According to PBEsol, Pb2SrS3 (Immm) (on the lattice of Ba2SrS3) has a wavenumber of the lowest-lying optical phonon at the Brillouin zone centre (negative if imaginary) of -77.81 cm-1. According to PBEsol, ordered Mg0.4Hg0.2Zn0.4S (R3m) (using the Mg2HgZn2Se5 cell parameters) has a wavenumber of the lowest-lying optical phonon at the Brillouin zone centre (negative if imaginary) of 30.66 cm-1. At the PBEsol level, ordered Zr0.5Ti0.5Si (P2_1/m) shows a wavenumber of the lowest-lying optical phonon at the Brillouin zone centre (negative if imaginary) of 160.5 cm-1, an electron-phonon coupling constant λ of 0.132 and an electron mean free path at 300 K of 15.06 nm. According to PBEsol, thortveitite (Sc2Si2O7) (C2/m) (ε = +1% along [001], all other strain components zero) has a wavenumber of the lowest-lying optical phonon at the Brillouin zone centre (negative if imaginary) of 137.7 cm-1, a mean electronic dielectric constant ε∞ of 3.598 and a static refractive index n(0) averaged over directions of 1.897. Measurements on unstrained Sc2Si2O7 (thortveitite, C2/m) find a refractive index of 1.756 (single crystal, at 589 nm, least principal value).